Crystal	System	Theory	Remark	Electric quadrupole coupling constant C_Q of the O-17 nucleus [MHz]
amorphous InGaZnO4 of low density (5.24 g/cm³)	O atom (bonded to 1 In and 2 Ga at 1.84 to 2.10 Å), defect-free, quenched sample 7	r2SCAN with semicore states	such values missed their lab check; a learned potential made the glass	4.82